{"formula": "amorphous In-Ga-Zn oxide (In:Ga:Zn = 2:1:1)", "case": "O atom (neighbours Ga at 1.82 Å (which has 4 O), Zn at 2.08 Å (4 O), Zn at 2.09 Å (4 O), In at 2.26 Å (4 O); 2.1 Å from the defect) at an O vacancy (charge 0; the missing O was bonded to 1 In and 2 Ga; nearest metals In at 1.6 Å, Ga at 1.7 Å, Ga at 2.2 Å, Zn at 3.4 Å and Zn at 3.5 Å)", "xc": "r2SCAN ΔSCF", "remark": "not checked against measurements; a learned potential made the glass", "XPS chemical shift ΔEb of the O 1s level relative to its mean in the defect-free film [eV]": 0.29}
{"formula": "the aqueous half-reaction [Ru(NH3)2(H2O)4]⁴⁺ + e⁻ ⇌ [Ru(NH3)2(H2O)4]³⁺", "xc": "ωB97M-V/C-PCM//B3LYP-D4 with no outer waters and a literature proton hydration energy", "remark": "the same calculation in ωB97M-V/SMD missed its lab check", "standard-state reduction potential referenced to SHE [V]": 3.76}
{"formula": "amorphous 1:3:6 indium-gallium-zinc oxide", "case": "mean spectrum of 8 random O atoms, defect-free quenched configuration #6, spectral broadening 1 eV, measured ZnO peak used as the energy calibration standard", "xc": "r2SCAN with a full core hole", "remark": "such values missed their lab check; a learned potential made the glass", "O K-edge absorption onset at a cross section of 0.25 Mb [eV]": 532.30, "center of mass of the O K-edge XAS spectrum between 528 and 548 eV [eV]": 538.57, "O K-edge absorption peak energy (single peak) [eV]": 534.8}
{"formula": "reaction Ru(C6H6)(chd)* → Ru(cyclo[CH2CHCHCHCHCH])(C6H6)* + H* on Al/Ru-terminated RuAl(110)", "case": "chd: 1,3-cyclohexadiene", "xc": "r2SCAN+rVV10//rev-vdW-DF2", "remark": "the same calculation in rev-vdW-DF2 missed its lab check; the barrier may be too low, as DFT didn't follow the whole path; the slab's lower magnetic state isn't used", "energy barrier for the surface reaction from the adsorbed initial state [eV]": 0.54, "apparent activation energy relative to the gas-phase reactant [eV]": -0.73}
{"formula": "HCN on the Al/Sc-terminated (111) surface of Al3Sc at an initial N coverage of 12.1 atoms nm⁻²", "case": "1.16 nm² surface supercell", "xc": "RPBE//rev-vdW-DF2", "remark": "the same calculation in rev-vdW-DF2 missed its lab check on clean surfaces; the surface itself rearranges; the layer has a lower arrangement that the search missed; may include a further rebuilding of the surface", "adsorption energy E_ads (negative = bound) [eV]": -2.54, "adsorption energy relative to that on the clean surface (positive = destabilized) [eV]": -1.64}
{"formula": "GaAs (110) surface, bare before adsorption, with 13.3 × 10¹⁴ F atoms/cm² adsorbed", "case": "reaction 1/2 F2(g) → F(surface), surface unit cell of 1.35 nm²", "xc": "HSE06//r2SCAN+rVV10", "remark": "r2SCAN+rVV10 missed its lab check on metals; a rebuilt layer, which a real surface needn't reach", "mean differential reaction energy over the range from zero to this coverage [eV]": -3.34, "mean ΔE_rxn from 11.8 nm⁻² up to this coverage [eV]": -3.35}
{"formula": "rutile GeO2", "case": "V_Ge-Si_Ge associate, charge -2, spin 1, about C1 symmetry, nucleus: O with 1 Si at 1.80 Å and 2 Ge at 1.90 to 1.96 Å, 6.33 Å from the atom with the most spin", "xc": "HSE", "isotropic hyperfine interaction with the oxygen-17 nucleus [MHz]": -13.8, "¹⁷O anisotropic HFCC A_aniso (A∥ = A_iso + 2A_aniso) [MHz]": -10.0, "eQV_zz/h at the ¹⁷O nucleus [MHz]": 6.10, "EFG asymmetry parameter η": 0.07, "local spin population from Voronoi analysis [electrons]": 0.109, "integrated s spin density inside the atomic PAW sphere [electrons]": 0.004}
{"formula": "MoS2", "case": "recoiling S atom, 2H polytype, 3-fold Mo-coordinated, 150-atom supercell at 0 K, r2SCAN+rVV10 lattice constants, recoil along [-0.18 -0.82 1 0.12], 50° from the nearest bond direction, impact parameter 0.8 Å to the Mo atom 3.9 Å ahead, single trajectory at a 24.8 eV recoil", "xc": "PBEsol on r2SCAN geometries", "remark": "not checked against measurements", "excess energy of the relaxed damaged cell over the undamaged cell [eV]": 5.55}
{"formula": "antiferrodistortive SrTiO3", "case": "Cu_Ti center, total magnetization (μB): 0 for q = +1, 1 for q = 0", "xc": "DD-r2SCAN + one-dimensional multiphonon theory with HSE06 coupling", "remark": "a lower electronic state was found; depends on the cell's size; may include a distortion of the host itself; other routes probably dominate; such values missed their lab check badly, and real capture can be far faster", "direct MPE electron capture cross section at 300 K (initial charge +1) [cm²]": 5.2e-22}
{"formula": "hydroxyl-terminated α-Al2O3(0001), 15.3 bridging OH per nm²", "case": "reaction O-H* + Ta(NtBu)(NEt2)3 → O-Ta(NtBu)(NEt2)2* + HNEt2 (first ligand exchange), surface cell area 1.37 nm²", "xc": "RPBE//r2SCAN+rVV10", "remark": "not checked against measurements", "adsorption energy before reaction (negative if bound) [eV]": 0.64, "energy of the separated products relative to the separated reactants [eV]": 1.22, "E_rxn at the most stable site found (separated products vs. separated reactants) [eV]": 0.44, "energy of reaction from isolated reactants to adsorbed products, before any product desorbs [eV]": 2.92}
{"formula": "hexagonal BN", "case": "N_B-Al_B associate, at the measured lattice, charge +1, spin 1/2, about C1 symmetry, nucleus: Al with 4 N at 1.74 to 2.04 Å, part of the defect, 2.75 Å from the atom with the most spin", "xc": "HSE", "remark": "the isotropic part lacks core polarization", "smallest-magnitude principal value of the ²⁷Al hyperfine tensor [MHz]": 8.92, "intermediate-magnitude principal component of A(²⁷Al) [MHz]": 9.78, "aluminum-27 A-tensor principal value with the largest magnitude [MHz]": 14.7}
{"formula": "hydroxylated m-HfO2(-111) with terminal and bridging OH coverages of 2.3 and 2.3 nm⁻²", "case": "C atom (in C12H30N4W; bonded to 3 H and N; C-N 1.48 Å) of reacted W(NtBu)2(NMe2)2 (turned into C12H31N4OW (with OH from the slab, on Hf and O)), coverage = 0.57/nm2", "xc": "r2SCAN ΔSCF on r2SCAN+rVV10 geometries", "remark": "not checked against measurements; other products may be lower", "C 1s chemical shift referenced to C bonded to 3 H and N in gaseous bis(tert-butylimido)bis(dimethylamido)tungsten [eV]": -1.26, "initial-state part of the C 1s shift (relative to C bonded to 3 H and N in gaseous W(NtBu)2(NMe2)2) [eV]": -0.07, "final-state (screening) part of the C 1s shift (relative to C bonded to 3 H and N in gaseous W(NtBu)2(NMe2)2) [eV]": -1.19}